DFT results

Formula & Space group & System & Functional & Remark & Result & experimental value \\
\hline
NbS & #187 & point defect Fe_Nb, 5.56% Fe & PBEsol & - & unit-cell edge length a 3.252 angstrom; c-axis lattice parameter 3.295 angstrom; average bond length at the dopant site (6 nearest neighbors) 2.481 angstrom; ΔV_atom/V_atom -0.518 % & - \\
As2Se3 & C2/m & Ga substituting for As (3-fold site), 1 in 12 & r²SCAN+rVV10 & - & unit-cell edge length a 13.71 angstrom; b lattice parameter 3.733 angstrom; c-axis lattice parameter 9.607 angstrom; average bond length at the dopant site (3 nearest neighbors) 2.445 angstrom; ΔV_atom/V_atom 1.162 % & - \\
Pd17CdTe12 & #38 & - & r²SCAN & - & unit-cell edge length a 7.983 angstrom; b lattice parameter 11.82 angstrom; c-axis lattice parameter 12.83 angstrom & - \\
Li6Ni & #12 & - & PBEsol & - & unit-cell edge length a 7.665 angstrom; b lattice parameter 4.432 angstrom; c-axis lattice parameter 6.947 angstrom; density 1.520 g cm⁻³; avg. NN distance rNN 2.531 angstrom; average distance from Ni to its 8 nearest neighbors 2.659 angstrom & - \\
Nb3S4 & P63/m & Pd substituting for Nb, 1 in 12 & r²SCAN & - & unit-cell edge length a 9.714 angstrom; c-axis lattice parameter 3.409 angstrom; average bond length at the dopant site (8 nearest neighbors) 2.685 angstrom; ΔV_atom/V_atom 1.485 % & - \\
Mn4N & Pm-3m & Bi substituting for Mn (12-fold site), 12.5% Bi & PBEsol & doubtful & unit-cell edge length a 3.782 angstrom; average bond length at the dopant site (12 nearest neighbors) 2.674 angstrom; ΔV_atom/V_atom 8.063 % & - \\
Al2Ti & #59 & - & r²SCAN & - & unit-cell edge length a 3.084 angstrom; b lattice parameter 3.767 angstrom; c-axis lattice parameter 8.454 angstrom; density 3.444 g cm⁻³; avg. NN distance rNN 2.799 angstrom; minimum interatomic distance 2.797 angstrom & Al2Ti (I41/amd): density 3.512 g/cm³ (X-ray density) \\
MnHf2Ba3O9 & #164 & - & PBEsol & - & unit-cell edge length a 5.727 angstrom; c-axis lattice parameter 7.022 angstrom & - \\
Rb2PbSnF6 & R3 & Cl substituting for F (next to 1 Sn), 1 in 24 & PBEsol & - & unit-cell edge length a 6.875 angstrom; c-axis lattice parameter 15.41 angstrom; mean separation between the doped site and its nearest neighbour (NN) 2.798 angstrom; ΔV_atom/V_atom 2.763 % & - \\
K2SiP2 & #72 & point defect Cs_K, 1 in 12 & HSE06 & - & unit-cell edge length a 6.969 angstrom; b lattice parameter 13.07 angstrom; c-axis lattice parameter 6.121 angstrom; average bond length at the dopant site (10 nearest neighbors) 3.588 angstrom; ΔV_atom/V_atom 2.066 % & - \\
AgPt9Y2 & #123 & - & r²SCAN & - & unit-cell edge length a 4.055 angstrom; c-axis lattice parameter 12.19 angstrom & - \\
AgNCO & #63 & point defect Cu_Ag, 12.5% Cu & HSE06+D3 & - & unit-cell edge length a 4.000 angstrom; b lattice parameter 10.74 angstrom; c-axis lattice parameter 5.799 angstrom; average bond length at the dopant site (2 nearest neighbors) 1.905 angstrom; ΔV_atom/V_atom -2.096 % & - \\
Ti6MoCo5 & Immm & Nb substituting for Ti (8-fold site), 1 in 12 & PBEsol & - & unit-cell edge length a 4.202 angstrom; b lattice parameter 5.987 angstrom; c-axis lattice parameter 12.58 angstrom; average bond length at the dopant site (8 nearest neighbors) 2.593 angstrom; ΔV_atom/V_atom 0.833 % & - \\
Co8NbTi3 & #8 & point defect Ta_Ti (next to 12 Co and 4 Ti), 1 in 9 & r²SCAN & - & unit-cell edge length a 8.093 angstrom; b lattice parameter 4.673 angstrom; c-axis lattice parameter 8.094 angstrom; average bond length at the dopant site (16 nearest neighbors) 2.773 angstrom; ΔV_atom/V_atom 0.286 % & - \\
CoFe3 & #139 & - & r²SCAN & - & unit-cell edge length a 4.018 angstrom; c-axis lattice parameter 11.36 angstrom & - \\
ordered Sn1.5Si2.5Ge3C & #1 & point defect In_Sn (next to 1 C), 1 in 6 & PBEsol & - & unit-cell edge length a 3.824 angstrom; b lattice parameter 6.729 angstrom; c-axis lattice parameter 12.77 angstrom; mean separation between the doped site and its nearest neighbour (NN) 2.235 angstrom; ΔV_atom/V_atom -0.285 % & - \\
A15 Cr3Ge & - & point defect Pt_Ge, 1 in 8 & r²SCAN & - & unit-cell edge length a 4.560 angstrom; average bond length at the dopant site (12 nearest neighbors) 2.585 angstrom; ΔV_atom/V_atom 0.873 % & - \\
AlZr5Sb3 & #193 & point defect Hg_Al, 1 in 4 & r²SCAN & - & unit-cell edge length a 8.705 angstrom; c-axis lattice parameter 5.865 angstrom; average bond length at the dopant site (8 nearest neighbors) 2.873 angstrom; ΔV_atom/V_atom 0.733 % & - \\
ordered In0.2Ga0.8N & #8 & - & r²SCAN & - & unit-cell edge length a 10.78 angstrom; b lattice parameter 3.241 angstrom; c-axis lattice parameter 7.971 angstrom & - \\
Hg3Cs2I8 & #1 & point defect Tl_Cs, 1 in 4 & r²SCAN & - & unit-cell edge length a 7.465 angstrom; b lattice parameter 7.901 angstrom; c-axis lattice parameter 11.58 angstrom; average bond length at the dopant site (8 nearest neighbors) 3.791 angstrom; ΔV_atom/V_atom -1.949 % & - \\
HfZr4TiN6 & Pm & B substituting for N (next to 2 Ti and 4 Zr), 1 in 12 & r²SCAN & - & unit-cell edge length a 5.583 angstrom; b lattice parameter 3.219 angstrom; c-axis lattice parameter 7.862 angstrom; average bond length at the dopant site (6 nearest neighbors) 2.263 angstrom; ΔV_atom/V_atom 1.636 % & - \\
Zr4N3 & #2 & point defect Mo_Zr (5-fold site), 1 in 16 & r²SCAN & - & unit-cell edge length a 3.248 angstrom; b lattice parameter 5.596 angstrom; c-axis lattice parameter 5.593 angstrom; average bond length at the dopant site (5 nearest neighbors) 2.293 angstrom; ΔV_atom/V_atom -1.361 % & - \\
NbZrCN & #156 & - & r²SCAN & - & unit-cell edge length a 3.136 angstrom; c-axis lattice parameter 16.59 angstrom & - \\
InBiBa2Se5 & #36 & point defect Ti_Bi, 25% Ti & HSE06 & - & unit-cell edge length a 4.302 angstrom; b lattice parameter 19.12 angstrom; c-axis lattice parameter 13.30 angstrom; average bond length at the dopant site (6 nearest neighbors) 2.733 angstrom; ΔV_atom/V_atom -1.736 % & - \\